{"formula": "AuCs₄Se", "sg": "I4₁/amd, no. 141", "xc": "r2SCAN meta-GGA", "electrons per atom (filled shells, Cs 5p)": 6.0, "band centre from the Fermi level (filled shells, Cs 5p) [eV]": -10.96, "electrons per atom (filled shells, Au 5d)": 9.9, "band centre from the Fermi level (filled shells, Au 5d) [eV]": -4.43, "electrons per atom (filled shells, Se 4p)": 5.4, "band centre from the Fermi level (filled shells, Se 4p) [eV]": -2.58}
{"formula": "Zn₂PdMg₃", "sg": "P4/mmm, no. 123", "xc": "r2SCAN meta-GGA", "electrons per atom (filled shells, Pd 4d)": 9.7, "band centre from the Fermi level (filled shells, Pd 4d) [eV]": -3.34, "electrons per atom (filled shells, Zn 3d)": 10, "band centre from the Fermi level (filled shells, Zn 3d) [eV]": -7.69}
{"formula": "RhCoP", "sg": "Pnma, no. 62", "xc": "r2SCAN meta-GGA", "electrons per atom (filled shells, Co 3d)": 7.9, "band centre from the Fermi level (filled shells, Co 3d) [eV]": -2.35, "electrons per atom (filled shells, Rh 4d)": 8.2, "band centre from the Fermi level (filled shells, Rh 4d) [eV]": -3.14, "electrons per atom (filled shells, P 3p)": 3.5, "band centre from the Fermi level (filled shells, P 3p) [eV]": -6.03}
{"formula": "AuK₅PoO₂", "sg": "P4/mmm, no. 123", "xc": "r2SCAN+rVV10", "electrons per atom (filled shells, K 3p)": 6.0, "band centre from the valence band top (filled shells, K 3p) [eV]": -13.82, "electrons per atom (filled shells, Au 5d)": 9.4, "band centre from the valence band top (filled shells, Au 5d) [eV]": -3.54, "electrons per atom (filled shells, Po 6p)": 5.2, "band centre from the valence band top (filled shells, Po 6p) [eV]": -0.98}
{"formula": "AlZn₂Rh₄Mg", "sg": "P4/mmm, no. 123", "xc": "r2SCAN meta-GGA", "electrons per atom (filled shells, Rh 4d)": 8.7, "band centre from the Fermi level (filled shells, Rh 4d) [eV]": -2.09, "electrons per atom (filled shells, Zn 3d)": 10, "band centre from the Fermi level (filled shells, Zn 3d) [eV]": -6.74, "electrons per atom (filled shells, Al 3p)": 2.3, "band centre from the Fermi level (filled shells, Al 3p) [eV]": -3.69}
{"formula": "EuIr2Ga8", "sg": "Pbam", "xc": "r2SCAN meta-GGA", "electrons per atom (filled shells, Ga 4s)": 1.0, "band centre from the Fermi level (filled shells, Ga 4s) [eV]": -6.94, "electrons per atom (filled shells, Ga 4p)": 2.0, "band centre from the Fermi level (filled shells, Ga 4p) [eV]": -4.14}
{"formula": "TiZnBi₂O₆", "sg": "I4mm, no. 107", "xc": "r2SCAN meta-GGA", "electrons per atom (filled shells, Bi 6s)": 1.8, "band centre from the valence band top (filled shells, Bi 6s) [eV]": -8.76, "electrons per atom (filled shells, Bi 6p)": 1.3, "band centre from the valence band top (filled shells, Bi 6p) [eV]": -3.89, "electrons per atom (filled shells, Zn 3d)": 9.9, "band centre from the valence band top (filled shells, Zn 3d) [eV]": -4.51}
{"formula": "Ru₂Y₂Si₂C", "sg": "C2/m, no. 12", "xc": "r2SCAN meta-GGA", "electrons per atom (filled shells, C 2p)": 3.1, "band centre from the Fermi level (filled shells, C 2p) [eV]": -4.52}
{"formula": "xenotime-type LaPO₄", "xc": "r2SCAN meta-GGA", "electrons per atom (filled shells, La 5d)": 1.1, "band centre from the valence band top (filled shells, La 5d) [eV]": -3.09, "electrons per atom (filled shells, La 4f)": 0.2, "band centre from the valence band top (filled shells, La 4f) [eV]": -1.92, "electrons per atom (filled shells, P 3p)": 1.0, "band centre from the valence band top (filled shells, P 3p) [eV]": -4.76}
{"formula": "VBr₃", "sg": "P-1, no. 2", "xc": "r2SCAN+U+rVV10", "electrons per atom (filled shells, V 3d)": 3.5, "band centre from the valence band top (filled shells, V 3d) [eV]": -1.89, "electrons per atom (filled shells, Br 4p)": 5.4, "band centre from the valence band top (filled shells, Br 4p) [eV]": -2.44}
{"formula": "YKRb₂Cl₆", "sg": "P2₁/c, no. 14", "xc": "r2SCAN+rVV10", "electrons per atom (filled shells, Rb 4p)": 6.0, "band centre from the valence band top (filled shells, Rb 4p) [eV]": -8.13, "electrons per atom (filled shells, K 3p)": 6.0, "band centre from the valence band top (filled shells, K 3p) [eV]": -10.73, "electrons per atom (filled shells, Y 4d)": 1.6, "electrons per atom (filled shells, Cl 3p)": 5.6}
{"formula": "RuNi₄Mo", "sg": "C2/m, no. 12", "xc": "r2SCAN meta-GGA", "electrons per atom (filled shells, Mo 4d)": 5.3, "band centre from the Fermi level (filled shells, Mo 4d) [eV]": -3.53, "electrons per atom (filled shells, Ni 3d)": 8.8, "band centre from the Fermi level (filled shells, Ni 3d) [eV]": -2.29, "electrons per atom (filled shells, Ru 4d)": 7.3, "band centre from the Fermi level (filled shells, Ru 4d) [eV]": -3.38}
{"formula": "Ir₃Te₄Se₂", "sg": "C2/m, no. 12", "xc": "r2SCAN meta-GGA", "electrons per atom (filled shells, Ir 5d)": 7.9, "band centre from the Fermi level (filled shells, Ir 5d) [eV]": -3.30, "electrons per atom (filled shells, Te 5s)": 1.8, "band centre from the Fermi level (filled shells, Te 5s) [eV]": -12.33, "electrons per atom (filled shells, Te 5p)": 4.0, "band centre from the Fermi level (filled shells, Te 5p) [eV]": -4.26}
{"formula": "GaCo₂Y", "sg": "Pmma, no. 51", "xc": "r2SCAN meta-GGA", "electrons per atom (filled shells, Y 4d)": 2.2, "band centre from the Fermi level (filled shells, Y 4d) [eV]": -2.55, "electrons per atom (filled shells, Co 3d)": 7.7, "band centre from the Fermi level (filled shells, Co 3d) [eV]": -2.82, "electrons per atom (filled shells, Ga 4s)": 1.2, "band centre from the Fermi level (filled shells, Ga 4s) [eV]": -6.87}
{"formula": "SrLaCoRuO6", "sg": "Pc", "xc": "r2SCAN+U", "electrons per atom (filled shells, Ru 4d)": 5.6, "band centre from the valence band top (filled shells, Ru 4d) [eV]": -4.22, "electrons per atom (filled shells, O 2p)": 5.0, "band centre from the valence band top (filled shells, O 2p) [eV]": -2.92}
{"formula": "Zn₂TlRb₃F₈", "sg": "P-3m1, no. 164", "xc": "r2SCAN meta-GGA", "electrons per atom (filled shells, Rb 4p)": 6.0, "band centre from the valence band top (filled shells, Rb 4p) [eV]": -9.27, "electrons per atom (filled shells, Tl 6s)": 1.8, "band centre from the valence band top (filled shells, Tl 6s) [eV]": -2.12, "electrons per atom (filled shells, Tl 6p)": 0.4, "band centre from the valence band top (filled shells, Tl 6p) [eV]": -3.95}
{"formula": "GaAuLaCa", "sg": "F-43m, no. 216", "xc": "r2SCAN meta-GGA", "electrons per atom (filled shells, Ga 4s)": 1.4, "band centre from the Fermi level (filled shells, Ga 4s) [eV]": -5.79, "electrons per atom (filled shells, Ga 4p)": 2.5, "band centre from the Fermi level (filled shells, Ga 4p) [eV]": -1.21}
{"formula": "NbVIr2", "sg": "P4/mmm", "xc": "r2SCAN meta-GGA", "electrons per atom (filled shells, Nb 4d)": 4.2, "band centre from the Fermi level (filled shells, Nb 4d) [eV]": -2.72, "electrons per atom (filled shells, V 3d)": 3.8, "band centre from the Fermi level (filled shells, V 3d) [eV]": -2.60, "electrons per atom (filled shells, Ir 5d)": 7.9, "band centre from the Fermi level (filled shells, Ir 5d) [eV]": -3.57}
{"formula": "Li2MgPd3O8", "sg": "R-3m", "xc": "r2SCAN meta-GGA", "electrons per atom (filled shells, Pd 4d)": 7.9, "band centre from the valence band top (filled shells, Pd 4d) [eV]": -3.74, "electrons per atom (filled shells, O 2p)": 5.0, "band centre from the valence band top (filled shells, O 2p) [eV]": -2.94}
{"formula": "Al₂PtPdLa₂", "sg": "Pmc2₁, no. 26", "xc": "r2SCAN meta-GGA", "electrons per atom (filled shells, La 5d)": 2.2, "band centre from the Fermi level (filled shells, La 5d) [eV]": -2.59, "electrons per atom (filled shells, La 4f)": 0.2, "band centre from the Fermi level (filled shells, La 4f) [eV]": -2.18, "electrons per atom (filled shells, Pd 4d)": 9.2, "band centre from the Fermi level (filled shells, Pd 4d) [eV]": -3.72}
{"formula": "GaZnMgSc", "sg": "F-43m, no. 216", "xc": "r2SCAN meta-GGA", "electrons per atom (filled shells, Sc 3d)": 2.2, "band centre from the Fermi level (filled shells, Sc 3d) [eV]": -2.26, "electrons per atom (filled shells, Zn 3d)": 10, "band centre from the Fermi level (filled shells, Zn 3d) [eV]": -7.91, "electrons per atom (filled shells, Ga 4s)": 1.4, "band centre from the Fermi level (filled shells, Ga 4s) [eV]": -7.03}
{"formula": "MnAg₂GeS₄", "sg": "Pna2₁, no. 33", "xc": "r2SCAN meta-GGA", "electrons per atom (filled shells, Ge 4p)": 2.2, "electrons per atom (filled shells, S 3p)": 4.8, "band centre from the valence band top (filled shells, S 3p) [eV]": -3.18}
{"formula": "La5RuGe2", "sg": "Pbam", "xc": "r2SCAN meta-GGA", "electrons per atom (filled shells, La 5d)": 2.1, "band centre from the Fermi level (filled shells, La 5d) [eV]": -1.74, "electrons per atom (filled shells, La 4f)": 0.2, "band centre from the Fermi level (filled shells, La 4f) [eV]": -1.46, "electrons per atom (filled shells, Ru 4d)": 7.4, "band centre from the Fermi level (filled shells, Ru 4d) [eV]": -2.24}
{"formula": "NpSe₄Br₆", "sg": "P-1, no. 2", "xc": "r2SCAN+rVV10", "electrons per atom (filled shells, Np 6d)": 2.2, "electrons per atom (filled shells, Np 5f)": 3.9, "band centre from the valence band top (filled shells, Np 5f) [eV]": -0.87, "electrons per atom (filled shells, Se 4p)": 3.8, "electrons per atom (filled shells, Br 4p)": 5.3, "band centre from the valence band top (filled shells, Br 4p) [eV]": -1.86}
{"formula": "Nb3V5", "sg": "Cmmm", "xc": "r2SCAN meta-GGA", "electrons per atom (filled shells, Nb 4d)": 4.3, "band centre from the Fermi level (filled shells, Nb 4d) [eV]": -1.82, "electrons per atom (filled shells, V 3d)": 4.0, "band centre from the Fermi level (filled shells, V 3d) [eV]": -1.39}
{"formula": "Pd₄La₂Ge₃As", "sg": "P4mm, no. 99", "xc": "r2SCAN meta-GGA", "electrons per atom (filled shells, Ge 4s)": 1.4, "band centre from the Fermi level (filled shells, Ge 4s) [eV]": -8.94, "electrons per atom (filled shells, Ge 4p)": 2.8, "band centre from the Fermi level (filled shells, Ge 4p) [eV]": -3.21, "electrons per atom (filled shells, As 4s)": 1.5, "band centre from the Fermi level (filled shells, As 4s) [eV]": -11.66}
{"formula": "K₈H₃Br₄Cl", "sg": "R-3m, no. 166", "xc": "r2SCAN+rVV10", "electrons per atom (filled shells, Cl 3p)": 5.8, "band centre from the valence band top (filled shells, Cl 3p) [eV]": -2.62}
{"formula": "InAu₃Ag₁₂", "sg": "P4/mmm, no. 123", "xc": "r2SCAN meta-GGA", "electrons per atom (filled shells, In 5p)": 2.6, "band centre from the Fermi level (filled shells, In 5p) [eV]": -3.43}
{"formula": "AgY₂La₂", "sg": "I4/mmm, no. 139", "xc": "r2SCAN meta-GGA", "electrons per atom (filled shells, Ag 4d)": 9.7, "band centre from the Fermi level (filled shells, Ag 4d) [eV]": -5.12}
{"formula": "NH4In(HPO3)2", "sg": "P63mc", "xc": "r2SCAN+rVV10", "electrons per atom (filled shells, N 2p)": 4.2, "band centre from the valence band top (filled shells, N 2p) [eV]": -7.43, "electrons per atom (filled shells, H 1s)": 0.7, "band centre from the valence band top (filled shells, H 1s) [eV]": -5.74, "electrons per atom (filled shells, In 5s)": 0.5, "band centre from the valence band top (filled shells, In 5s) [eV]": -6.67}
{"formula": "Ni₃Y₄Ge", "sg": "Pmm2, no. 25", "xc": "r2SCAN meta-GGA", "electrons per atom (filled shells, Y 4d)": 2.1, "band centre from the Fermi level (filled shells, Y 4d) [eV]": -1.98, "electrons per atom (filled shells, Ni 3d)": 8.9, "band centre from the Fermi level (filled shells, Ni 3d) [eV]": -1.88, "electrons per atom (filled shells, Ge 4s)": 1.3, "band centre from the Fermi level (filled shells, Ge 4s) [eV]": -8.74}
{"formula": "Rh₃Ca₂Si", "sg": "R-3m, no. 166", "xc": "r2SCAN meta-GGA", "electrons per atom (filled shells, Rh 4d)": 8.6, "band centre from the Fermi level (filled shells, Rh 4d) [eV]": -2.25, "electrons per atom (filled shells, Si 3p)": 3.0, "band centre from the Fermi level (filled shells, Si 3p) [eV]": -3.55}